HSE06 on r2SCAN geometries predicts that a Zn atom (bonded to 4 O; 2.72 Å from the defect) at interstitial H (charge -1; as H on metal; nearest metals Zn at 1.8 Å, In at 1.9 Å, Ga at 2.6 Å, Zn at 2.7 Å and Ga at 3.4 Å) in amorphous InGaZnO4 of low density (5.53 g/cm³) (remark: such values missed their lab check; a learned potential made the glass; usually not the lowest form at this charge) has a quadrupole coupling C_Q of ⁶⁷Zn of -12.7 MHz.